Y3ScIr4 (P4/mmm) | LDA (VWN) | electronic density of states near the Fermi level (within about 0.2 eV): 0.341 states/eV per atom
Cu₃RuY₄ (P4/mmm) | r²SCAN | a-axis lattice constant: 3.437 angstrom | cell parameter along the c axis: 13.86 angstrom | mass density: 6.563 g/cm^3 | mean NN distance: 2.966 angstrom